Calculated properties

We ran vdW-DF3-opt1 on a (1 0 0) slab of intermetallic TiRh5 in Cmmm (5.7 Å film) and found that its DOS near EF (about ±0.2 eV) is 1.488 states/eV per atom.
When intermetallic RuNi2Cu in R3m is calculated with hybrid DFT (HSE06), the DOS near EF (about ±0.2 eV) is 0.502 states/eV per atom, the spin polarization P close to the Fermi level is -45.84 % and the largest on-site spin moment is 1.199 μB.
We ran vdW-DF-C09 on a (100) film of GaSb (about 14 Å thick, with As for the outermost Sb) and found that its DOS near EF (about ±0.2 eV) is 0.407 states/eV per atom.
When the (0001) surface of CrPt3 in P63/mmc (6.7 Å film) is calculated with r²SCAN+rVV10, the DOS near EF (about ±0.2 eV) is 1.218 states/eV per atom, the spin polarization P close to the Fermi level is 44.69 % and the largest on-site spin moment is 3.650 μB.
We ran HISS on a (1 1 0) slab of intermetallic Nb5Mn4Ru in P4/mmm (4.3 Å film) and found that its DOS near EF (about ±0.2 eV) is 0.486 states/eV per atom, its spin polarization P close to the Fermi level is -25.76 % and its largest on-site spin moment is 3.673 μB.
We ran vdW-DF on the (001) surface of ZrIr2Si in Cmcm (3.4 Å film) and found that its DOS near EF (about ±0.2 eV) is 1.572 states/eV per atom.
When a (1 0 0) slab of intermetallic CoPtCu in I4mm (10.6 Å film) is calculated with DFT (PBEsol), the DOS near EF (about ±0.2 eV) is 1.110 states/eV per atom, the spin polarization P close to the Fermi level is -63.31 % and the largest on-site spin moment is 1.954 μB.
When a (0 1 0) slab of intermetallic W3Mo2Ni in Amm2 (6.4 Å film) is calculated with hybrid DFT (HSE06), the DOS near EF (about ±0.2 eV) is 0.491 states/eV per atom.
We ran rMS-RPBEl on a (0001) slab of intermetallic Ni3Au2In2 in R-3m (20.0 Å film) and found that its DOS near EF (about ±0.2 eV) is 0.555 states/eV per atom.
We ran hybrid DFT (HSE06) on a (11-20) slab of intermetallic Ag2PdSn in P-6m2 (4.5 Å film) (remark: doubtful) and found that its DOS near EF (about ±0.2 eV) is 0.283 states/eV per atom.
When an atomically thin sheet of Pd2Te2SeS in P3m1 (2 layers) is calculated with rev-vdW-DF2, the DOS near EF (about ±0.2 eV) is 0.435 states/eV per atom.
When a (10-10) slab of intermetallic Mg3La3Au2In in P-62m (13.1 Å film) is calculated with hybrid DFT (HSE06), the DOS near EF (about ±0.2 eV) is 0.618 states/eV per atom.
When an atomically thin sheet of La2SeSTe4 in Amm2 (2 layers) is calculated with MS0, the DOS near EF (about ±0.2 eV) is 0.164 states/eV per atom.
We ran HSE03 on a (1 0 0) slab of intermetallic Zr4TiIn3 in I4/mmm (4.3 Å film) and found that its DOS near EF (about ±0.2 eV) is 0.992 states/eV per atom.
We ran vdW-DF3-opt2 on MoGeSi in P4/nmm and found that its DOS near EF (about ±0.2 eV) is 0.135 states/eV per atom.
When Sc4GeS3 in I4/mmm is calculated with DFT (PBEsol), the DOS near EF (about ±0.2 eV) is 0.368 states/eV per atom, the G_VRH is 64.46 GPa, the VRH Young's modulus is 159.4 GPa, the c11 is 242.8 GPa, the c12 is 31.15 GPa and the c13 is 30.36 GPa.
When a (0 1 0) slab of intermetallic SrPdNiGa5 in Imm2 (7.1 Å film) is calculated with DFT (r2SCAN), the DOS near EF (about ±0.2 eV) is 0.500 states/eV per atom.
We ran DFT (r2SCAN) on a (11-20) slab of Ba2Pt6SiAs in R-3m (10.0 Å film) and found that its DOS near EF (about ±0.2 eV) is 0.364 states/eV per atom.
We ran DFT (PBEsol) on a (11-20) slab of Hf2CSe in P63/mmc (8.5 Å film) and found that its DOS near EF (about ±0.2 eV) is 0.558 states/eV per atom.
We ran SCAN+rVV10 on the titanium nickel arsenide Ti2NiAs in P21/m and found that its DOS near EF (about ±0.2 eV) is 0.724 states/eV per atom.
When a film with its surfaces parallel to the (10-10) planes of intermetallic SmCd2 (about 9 Å thick) is calculated with DFT (PBEsol), the DOS near EF (about ±0.2 eV) is 3.193 states/eV per atom, the spin polarization P close to the Fermi level is 79.86 % and the largest on-site spin moment is 5.673 μB.
When a (1 0 0) slab of intermetallic Ti4Co in I4/m (10.5 Å film) is calculated with hybrid DFT (HSE06), the DOS near EF (about ±0.2 eV) is 0.671 states/eV per atom.
When a film with its surfaces parallel to the (110) planes of intermetallic Fe4Ir (about 9 Å thick ({310} on the underlying cubic axes), with Mn for the outermost Fe) is calculated with DFT (r2SCAN), the DOS near EF (about ±0.2 eV) is 0.653 states/eV per atom, the spin polarization P close to the Fermi level is -22.06 % and the largest on-site spin moment is 4.101 μB.
We ran DFT-LDA on a film with its surfaces parallel to the (001) planes of nickel monosilicide (about 11 Å thick, with Ir for the outermost Ni) and found that its DOS near EF (about ±0.2 eV) is 0.364 states/eV per atom.
We ran HISS on the (110) surface of La2O in P4/mmm (10.2 Å film) and found that its DOS near EF (about ±0.2 eV) is 0.774 states/eV per atom.
We ran hybrid DFT (HSE06) on a (10-11) slab of intermetallic Co2ZnSn4 in R-3m (3.6 Å film) (remark: doubtful) and found that its DOS near EF (about ±0.2 eV) is 0.443 states/eV per atom.
When a (0 1 0) slab of titanium cobalt nickel silicide TiCo2NiSi2 in P21/m (3.6 Å film) is calculated with hybrid DFT (HSE06), the DOS near EF (about ±0.2 eV) is 0.443 states/eV per atom.
We ran DFT (PBEsol) on a (0 1 0) slab of intermetallic TiAu2Zn2 in Cmcm (8.6 Å film) and found that its DOS near EF (about ±0.2 eV) is 0.660 states/eV per atom.
When a (1 0 1) slab of intermetallic Zr5MoRh4 in P4/mmm (12.9 Å film) is calculated with HSE12s, the DOS near EF (about ±0.2 eV) is 0.658 states/eV per atom.
We ran DFT (r2SCAN) on a (1 1 0) slab of intermetallic NiCu2Zn3 in P4/mmm (5.6 Å film) (remark: doubtful) and found that its DOS near EF (about ±0.2 eV) is 0.387 states/eV per atom.
When a (1 0 0) slab of intermetallic Ca2MgPd2 in Immm (6.5 Å film) is calculated with DFT (PBEsol), the DOS near EF (about ±0.2 eV) is 0.484 states/eV per atom.
We ran hybrid DFT (HSE06) on the (001) surface of Sc5CN4 in I4/m (4.5 Å film) and found that its DOS near EF (about ±0.2 eV) is 0.322 states/eV per atom.